DFT results

Formula, Functional, Remark, Hole barrier from the first layer into the second [eV]
"β-Al0.75In0.25GaO3/β-Ga2O3 heterostructure, pseudomorphic on β-Ga2O3(010)", a dielectric-dependent hybrid+SOC, this method failed a lab check: barrier for holes, 0.0178